* SrIrFeB2 (I-4m2): DFT-r2SCAN (remark: without LO-TO splitting) top optical phonon 666 cm⁻¹
* SbAlO2S (P4mm): RPA@r²SCAN energy of formation -1.81 eV per atom